r2SCAN+U gives ScVSbO6 (C2/c) a magnitude of the V spin magnetic moment with spin-orbit coupling of 0.80 μ_B and a total spin mag. moment incl. SO coupling of 1.00 μB per formula unit.
r²SCAN predicts that tetragonal BaAu4In4 (P42/nmc, no. 137) has a first-neighbor distance r(Au–In) of 2.77 Å and a first-neighbor distance r(Ba–Au) of 3.69 Å.